Simulation summary

Crystal	Case	Theory	Remark	Thermodynamic threshold (T = 0 K) [eV]
gas-phase dissociative electron attachment e⁻ + GaCl2(SMe) → GaCl2⁻ + SMe	-	r2SCAN-D4//ωB97X-D3(BJ)	not checked against measurements	0.22
gas-phase EI fragmentation pathway FeF(CO)3 + e⁻ → [FeF(CO)2]⁺ + CO + 2e⁻	-	PBE0-D3(BJ)//ωB97X-D3(BJ)	not checked against measurements; a ground state's spin is unsure	8.56
gas-phase dissociative ionization e⁻ + MoCl3(OEt) → MoCl3 + OEt⁺ (rearranged) + 2 e⁻	-	r2SCAN-D4//ωB97X-D3(BJ)	not checked against measurements	9.79
gas-phase CO⁺ formation via e⁻ + IrH(CO)2 → IrH(CO) + CO⁺ + 2e⁻	-	r2SCAN-D4//ωB97X-D3(BJ)	not checked against measurements	16.20
gas-phase NH2⁺ formation via e⁻ + IrCl(NH2) → IrCl + NH2⁺ + 2e⁻	-	r2SCAN-D4//ωB97X-D3(BJ)	not checked against measurements; a ground state's spin is unsure	14.66
gas-phase dissociative ionization e⁻ + IrCp(NCMe) → Ir(NCMe) + Cp⁺ + 2 e⁻	NCMe: acetonitrile	r2SCAN-D4//ωB97X-D3(BJ)	not checked against measurements	11.71
the gas-phase dissociative ionization e⁻ + Zn(CF3) → Zn⁺ + CF3 + 2 e⁻	-	ωB97M-V//ωB97X-D3(BJ)	not checked against measurements	10.17
gas-phase OH⁺ formation via e⁻ + ReO2(OH) → ReO2 + OH⁺ + 2e⁻	-	CCSD(T)//ωB97X-D3(BJ)	not checked against measurements; some of this molecule's thresholds have a large triples correction	18.15